First-principles data

Formula	Symmetry	Case	Method	Electron effective mass [electron masses]
Au₂YLaO₄	No. 164	(1,1) superlattice	PBEsol	0.46
Sn₂MgCaO₆	No. 38	(1,1) superlattice	PBEsol	0.27